B2 Dy1 Ir2 in Fddd, (010)-oriented surface, terminated by B over DyIr₂
functional: r2SCAN
E_surf: 1.99 J/m^2

N2 Ti4 Zn1 in Cmcm, (010)-oriented surface, terminated by half a plane of Ti over Ti
functional: r2SCAN
E_surf: 2.45 J/m^2

Cu2 Ga1 In1 Te4 in I-42m, (001)-oriented surface, terminated by half a plane of Cu over 2 Te
functional: r²SCAN+rVV10
E_surf: 0.44 J/m^2

Sb1 Te5 Y5 in C2/m, (001)-oriented surface, terminated by half a plane of Te over YTe
functional: r²SCAN+rVV10
E_surf: 0.74 J/m^2

Si1 Y3 in Pnma, (010)-oriented surface, terminated by Y over YSi
functional: r2SCAN
E_surf: 1.17 J/m^2

hafnium titanate in I-4m2, (100)-oriented surface, terminated by HfTiO₄ over HfTiO₄
functional: r2SCAN
E_surf: 0.90 J/m^2

Mn2 Ta1 in P6₃/mmc, (10-10)-oriented surface, terminated by Mn over 2 Ta
functional: r2SCAN
E_surf: 2.53 J/m^2

Sr9Sn3O2 in P-3m1, (0001) surface, ending in Sr3Sn over O, Sr3Sn and O
functional: r2SCAN
E_surf: 0.74 J/m^2

B4 Ga1 Na3 O9 in P2₁/m, (100)-oriented surface, terminated by Na over 2 O
functional: r2SCAN
E_surf: 0.36 J/m^2

copper(II) hexafluorozirconate in P-1, (111)-oriented surface, terminated by F over 2 F
functional: r2SCAN
E_surf: 0.27 J/m^2

Ga1 Mn1 Ti2 in P4/mmm, (101)-oriented surface, terminated by half a plane of Mn over Ti
functional: r2SCAN
E_surf: 2.43 J/m^2

Sr3Cr2O8 in R-3m, (0001) surface, ending in Sr over 3 O
functional: r2SCAN
E_surf: 0.73 J/m^2

zircon-type holmium orthovanadate, (110)-oriented surface, terminated by 2 O over HoV
functional: r2SCAN
E_surf: 0.95 J/m^2

Ca3MgPd3 in Cmcm, (100) surface, ending in Ca3MgPd3 over Ca3MgPd3
functional: r2SCAN
E_surf: 0.97 J/m^2

cuprous oxide in I4₁/amd, (112)-oriented surface, terminated by Cu over O
functional: r2SCAN
E_surf: 0.49 J/m^2

Cr2 Ga1 K1 O8 in C2/m, (11-2)-oriented surface, terminated by O over O and 2 O
functional: r2SCAN
E_surf: 0.30 J/m^2

linzhiite (iron disilicide), (100)-oriented surface, terminated by half a plane of Si over Fe
functional: r2SCAN
E_surf: 1.94 J/m^2

Hf1 Sn4 Ti6 in R-3m, (0001)-oriented surface, terminated by Sn over 3 Ti
functional: r2SCAN
E_surf: 1.33 J/m^2

Hf1 Ir3 Y2 in P4/mmm, (110)-oriented surface, terminated by Hf1 Ir3 Y2 over Hf1 Ir3 Y2
functional: r2SCAN
E_surf: 1.58 J/m^2

Sc9Mg3O2 in P-3m1, (0001) surface, ending in Sc3Mg over O
functional: r2SCAN
E_surf: 1.20 J/m^2

NbPt2Zn in P4/mmm, (101) surface, ending in half a plane of Zn over Pt
functional: r2SCAN
E_surf: 2.14 J/m^2

Pt2SnSe6 in C2/m, (20-1) surface, ending in Se over 2 Se
functional: r²SCAN+rVV10
E_surf: 0.18 J/m^2

Hg in P6/mmm, (10-10) surface, ending in Hg over Hg
functional: r2SCAN
E_surf: 0.25 J/m^2

Bi4 In2 S9 in P-3c1, (0001)-oriented surface, terminated by Bi over 3 S and In
functional: r²SCAN+rVV10
E_surf: 0.39 J/m^2

trichromium silicide in Pm-3n, (111)-oriented surface, terminated by half a plane of Cr over Si
functional: r2SCAN
E_surf: 2.45 J/m^2

TmPtSi in Pnma, (100) surface, ending in half a plane of Tm over Si, Pt, Pt, Si and 2 Tm
functional: r2SCAN
E_surf: 1.75 J/m^2

B1 Co3 Fe1 Y1 in P6/mmm, (10-11)-oriented surface, terminated by half a plane of Y over Fe
functional: r2SCAN
E_surf: 2.20 J/m^2

europium dicarbide in I4/mmm, (101)-oriented surface, terminated by half a plane of Eu over C
functional: r2SCAN
E_surf: 1.44 J/m^2

ZnSb2F12 in P-1, (011) surface, ending in F over F and F
functional: r²SCAN+rVV10
E_surf: 0.36 J/m^2

cubic Laves phase LaMg₂, (100)-oriented surface, terminated by half a plane of Mg over La
functional: r2SCAN
E_surf: 0.91 J/m^2

YB12 in Fm-3m, (110) surface, ending in half a plane of YB2 over 5 B
functional: r2SCAN
E_surf: 2.65 J/m^2

Nb1 Si1 in Cmcm, (001)-oriented surface, terminated by Nb1 Si1 over Nb1 Si1
functional: r2SCAN
E_surf: 1.98 J/m^2